Calculated properties

PBEsol run on Cs3FH2 (Immm), under biaxial strain of -0.75% in the (001) plane finished: energy relative to the unstrained cell = 0.279 meV/atom, mean in-plane stress, positive in tension = -0.209 GPa
HSE06 run on GaPSc2 (Cmcm) finished: formation energy = -1.18 eV/atom